Computed values

Within r2SCAN+rVV10, a rutile cell of 16 TiO2 formula units with 2 Ti replaced with Al and 1 O atom removed (lowest arrangement found, (001) film at +1% biaxial strain, space group Cm) (remark: not checked against measurements; the rutile cell can't hold a distortion that may lower it) is found to have an ECN of Ti of 5.6, a maximum atomic displacement of Ti relative to its ideal position of 0.38 Å and a maximum atomic displacement of O relative to its ideal position of 0.17 Å.
A Si atom (bonded to 2 N and 2 C) of intact adsorbed SiMe2(NMe2)2 on dried a-SiO2 with strained, exposed Si atoms and 1.4 free OH groups per nm² (coverage 0.69 per nm²) was studied in HSE06 ΔSCF on r2SCAN+rVV10 geometries (remark: its lab check passed, but had no case like this; one small patch, and a learned potential made the glass; the surface is metastable, as it has a lower form), where its Si 2p3/2 XPS peak position on a binding-energy scale zeroed at the adsorbate-free surface's vacuum level and calibrated with one measured line equals 107.49 eV and its Si 2p3/2 binding energy shift relative to the substrate peak equals -1.36 eV.
Ge on Si's site next to interstitial H in diamond cubic Si (space group Fd-3m) (charge -1, C3v symmetry, local vibrational mode: the 2nd highest of 2, a bend or wag of H across its bond to Si, 2-fold degenerate) was studied in RPBE at r2SCAN's lattice, where its harmonic wavenumber for a supercell of 64 lattice sites with single-k-point sampling equals 773 1/cm.
a single Nb adatom on the Mo(110) surface was studied in r2SCAN+rVV10 (remark: this method missed its lab check on metal adatoms), where its adatom adsorption energy E_ads (gas-phase atom as zero, negative if bound) equals -5.981 eV.
Within optB88-vdW//rev-vdW-DF2, the reaction CH3CHC* → CH2CHC* + H* on Si-terminated C49-TiSi2(021) (axes a < c < b) (remark: not checked against measurements) is found to have a ΔE of reaction with adsorbates at infinite separation of -0.15 eV.
the gas-phase dissociative electron attachment e⁻ + Mg(EtCp) → Mg + EtCp⁻ was studied in B2GP-PLYP-D3(BJ)//ωB97X-D3(BJ) (remark: not checked against measurements), where its thermodynamic energy threshold E_thr at 0 K equals 0.17 eV.
The reaction O-H* + HfCp(NMe2)3 → O-Hf(C5H5)(NMe2)2* + HNMe2 (HfCp(NMe2)3 = (cyclopentadienyl)tris(dimethylamido)hafnium) at a full inhibitor layer of CF3COOH (bound by CF3COOH + OH* → C2O2F3* + H2O; 4.2 per nm²) on amorphous HfO2 with 6.7×10¹⁴ OH/cm² (1.19 nm² cell) was studied in r2SCAN+rVV10 (remark: an unconfirmed saddle; one patch of a glass that a learned potential made), where its TS bond length of the reacting H–N pair equals 1.10 Å, its TS bond length of the reacting Hf–O pair equals 3.32 Å, its TS bond length of the reacting O–H pair equals 1.48 Å and its TS bond length of the reacting Hf–N pair equals 2.25 Å.
the third transition state in the aqueous cleavage of the Ga-O bond of Ga(OH)2(H2O)-OGa(OH)2(H2O) (a cluster model of Ga2O3) by HO2⁻ (keeping its O-O bond) (3 further explicit waters, etchant at 1 mol/L, a path on which the metal first binds the new group; at this point: 2 H transfers) was studied in ωB97M-V/SMD//B3LYP-D4, where its Wiberg bond index of the Ga–O bond to the leaving group equals 0.63, its intrinsic atomic orbital partial charge on the central gallium atom equals 1.32 e and its net atomic charge of the leaving O from IAO population analysis equals -0.96 e.
Within RPBE//r2SCAN+rVV10, the etch step *RuO2 + *Cl → RuO2Cl(g) (the Ru is an adatom, and takes Cl from the terrace) on Ru(0001) with 4.0×10¹⁴ cm⁻² Cl adsorbed on the terrace (1.01 nm² cell) (remark: not checked against measurements; a higher saddle may lie on the way; the open-shell product is less sure) is found to have an overall activation energy with desorption included, taken as the largest climb from any state to a later one of 3.04 eV.
Within PBEsol on rescaled r2SCAN geometries, C trapped at a vacancy of Si in IrSi (space group Pnma) (C next to 4 Ir, including the vacancy's formation, C taken from CH4 with release of H2, removed Si referred to the pure element) (remark: not checked against measurements) is found to have a solution energy without ZPE correction of 5.47 eV and an energy of solution corrected for zero-point vibrations using r2SCAN frequencies of 4.91 eV.
An O atom (bonded to 1 In, 1 Ga and 1 Zn at 1.87 to 2.09 Å) in reduced-density amorphous InGaZnO4 (ρ = 4.75 g cm⁻³) (defect-free, quenched sample 2) was studied in r2SCAN with semicore states (remark: such values missed their lab check; a learned potential made the glass), where its ¹⁷O quadrupole coupling constant (C_Q) equals 5.13 MHz.
Within harmonic transition-state theory on RPBE//rev-vdW-DF2, the reaction SiCl* → Cl* + Si* on Ni/Si-terminated NiSi(010) (axes b < a < c) (remark: the saddle is mainly another motion than the bond's breaking) is found to have a log10 of the rate constant of the forward reaction in s⁻¹ at 200 °C of 5.7, a log10 of the rate constant of the forward reaction in s⁻¹ at 300 °C of 6.9, a log10 of the rate constant of the forward reaction in s⁻¹ at 400 °C of 7.7 and a log10 of the reverse rate constant in s⁻¹ at 300 °C, per site at unit coverages of 8.5.
Within a mean-field microkinetic model on rev-vdW-DF2 (worse than guessing on published processes), thermal ALD of Ir on Ir(211) from Ir(C2H4)2Cp, then O3 (doses: 10 Pa for 2 s then 100 Pa for 10 s, with 5 s purges) (remark: this model missed its lab check; every site acts as a step edge in the model; the precursor already loosens a ligand as it lands; the model has no sink for the precursor's carbon, so any that stays limits growth; saturation is unsure, as dense layers rebuild the surface; self-limited growth) is found to have a net growth per cycle (GPC) of Ir at 300 °C of 4.7 atoms/nm².
The reaction CH3O3S* + H2O → MeSO3H + OH* at a full inhibitor layer of methanesulfonic acid (bound by MeSO3H + NH2* → CH3SO3* + NH3; 3.4 per nm²) on amorphous Si3N4 film surface with NH2 and NH site densities of 4.3 and 4.3 nm⁻², respectively (1.16 nm² cell) was studied in rev-vdW-DF2//r2SCAN+rVV10 (remark: r2SCAN+rVV10 missed its lab check on layers' densities and losses; its edge-sharing tetrahedra may be unusually reactive; one patch of a glass that a learned potential made; the slab has a lower form), where its transition-state energy relative to the adsorbed state equals 1.65 eV, its transition-state level, with the zero of energy at the separated reactants equals 1.10 eV, its reaction energy to the adsorbed products, relative to the separated reactants equals -0.47 eV, its ΔE_rxn (separated reactants → separated products) equals 0.66 eV, its overall reaction energy, separated reactants to separated products (annealed surface) equals 0.50 eV and its energy cost of desorbing the volatile by-product equals 1.13 eV.
Within optB88-vdW//rev-vdW-DF2, the reaction Ir(CH3C(O)CHC(CH2)O)(acac)2* → Ir(acac)2* + CH3C(O)CHC(CH2)O* on Al/Ir-terminated IrAl(110) (acac: acetylacetonate) (remark: this method puts whole depositions too far uphill) is found to have a ΔE of reaction with adsorbates at infinite separation of -1.16 eV.
SiHCl3 adsorbed on amorphous Si2N2O (1.7 NH2/nm², 3.4 OH/nm², 3.4 NH/nm²) (1.18 nm² cell, gas at 10 Pa) was studied in transition-state theory on optB88-vdW//r2SCAN+rVV10 (remark: not checked against measurements; includes a surface proton's move; one patch of a glass that a learned potential made; the slab has a lower form), where its log10 θ_eq of the intact molecule at 250 °C, neglecting reactions equals -9.2.
Within PBEsol with a finer k-mesh on r2SCAN+rVV10 geometries, the W/o-Hf0.5Zr0.5O2/W stack in short circuit ((001)-oriented Pca2_1 film, (110)-oriented metal) (8 cation planes thick, ordered alloy, bcc W strained to fit the film, abrupt single-domain model, polarization counted from cubic fluorite, with 1/2 O removed for each outermost cation at its top interface, polarized toward the top interface) (remark: not checked against measurements; includes any change in the interface's reconstruction) is found to have an uncorrected oxygen removal energy at the stoichiometric interface with respect to O2 at 0 K of 4.52 eV per O removed.
Within r2SCAN-D4/SMD//B3LYP-D4, Si–N bond rupture upon H3PO4 attack on the silicon nitride model compound Si(NH2)F2-N(SiH3)2 in aqueous media (3 further explicit waters, etchant at 1 mol/L, associative path) (remark: this method missed its lab check) is found to have a free energy of the pre-reaction complex with respect to the isolated reactants at 25 °C of 26.2 kJ/mol, a ΔG‡(TS1) vs. separated reactants (Si–O formation + H transfer, 25 °C) of 32.3 kJ/mol, a ΔG for forming the first intermediate, an adduct, from the separate reactants at 25 °C of 16.1 kJ/mol, a ΔG of the second intermediate vs. separated reactants (adduct, 25 °C) of -23.6 kJ/mol, a ΔG(isolated reactants → TS3) at 25 °C with the Si-O bond forming in TS3 of -16.5 kJ/mol and a relative free energy ΔG of the adduct INT3 at 25 °C with the separated reactants as reference of -29.3 kJ/mol.
Within rev-vdW-DF2, a 6-atom Fe cluster on monolayer WSe2 (lowest form found, unreacted with the surface) (remark: the same calculation in r2SCAN+rVV10 missed its lab check; a much lower form may have been missed; rests on an intact structure that is metastable against reacting with the surface) is found to have an energy required to break up into separate 4- and 2-atom clusters on the surface of 2.96 eV.
Within rev-vdW-DF2, an adsorbed layer of C2H5 on Al-terminated Al3Ti(110) (1.4 nm² cell) (remark: the surface itself rearranges; at best metastable in rev-vdW-DF2; may be far too high, as forms that rebuild the surface were set aside) is found to have a surface work function at 7.1 adsorbates/nm² of 4.22 eV and a surface work function at 10.0 adsorbates/nm² of 3.95 eV.
Within PBEsol on r2SCAN+rVV10 geometries, substitutional Gd_Zr defect at the (100) 180° domain wall of Pca2_1 ZrO2 (with the tetragonal pattern reversed and the polar layers in register, charge -1, defect at (0, 0, 0) of the non-polar parent's cell, one defect per 51 Å² of wall, wall moving with oxygen crossing the cation plane) (remark: not checked against measurements; uncorrected for its images' field, which can attract the wall) is found to have an energy barrier for the domain wall to step through the defect in the easier direction of 0.022 eV, an E_a for the wall step through the defect, harder direction of 0.180 eV, an overall migration barrier of the domain wall past the defect in the easier direction of 0.263 eV and a maximum cumulative energy rise as the domain wall passes the defect, harder direction of 0.268 eV.
Within r2SCAN molecular dynamics, one impact of a neutral 6.8 eV Xe atom on clean (111) surface of platinum (incident at 30° from the normal, on a line that passes 0.61 Å from Pt at the top and 0.42 Å from Pt 2.3 Å below the top, slab at 0 K, depths below the host's highest atom, negative above it) (remark: one trajectory, not a mean) is found to have an E_kin of the slab at 118.7 fs of 1.72 eV, an E_kin of the slab at 160.2 fs of 2.14 eV, an E_kin of the slab at 196.2 fs of 1.90 eV, an E_kin of the slab at 232.2 fs of 1.37 eV, an E_kin of the slab at 268.2 fs of 1.38 eV and an E_kin of the slab at 304.2 fs of 1.70 eV.
Within PBE0-D3(BJ), the gas-phase reaction SeCl(NHMe) → SeCl + NHMe is found to have a Se-N bond distance to the departing ligand in the reactant complex of 1.776 Å, an overall Wiberg-Mayer bond order between the leaving ligand and the rest of the complex of 1.10, a relaxed force constant (1/compliance constant) of the scissile bond of 352 N/m, an atoms-in-molecules (AIM) charge on the leaving ligand in the reactant of -0.29 e and a D_e (frozen fragment geometries) of 279 kJ/mol.
The reaction Zn(CH3)2(g) → ZnCH3* + CH3* (dissociative adsorption; ZnCH3 goes to the P atom and CH3 to the In atom) at two bonded surface atoms (bare In and bare P) on clean (110) surface of InP (1.47 nm² cell) was studied in transition-state theory on ωB97M-V//r2SCAN+rVV10 (remark: r2SCAN+rVV10 missed its lab check on barriers), where its log10 of the reaction rate per free site in s⁻¹ from the gas at 1 Torr and 550 °C equals 4.4, its log10 of the reaction rate per free site in s⁻¹ from the gas at 1 Torr and 700 °C equals 4.0, its log10 of the rate constant in s⁻¹ from the adsorbed state at 400 °C equals 9.4, its log10 of the rate constant in s⁻¹ from the adsorbed state at 550 °C equals 10.1 and its log10 of the rate constant in s⁻¹ from the adsorbed state at 700 °C equals 10.5.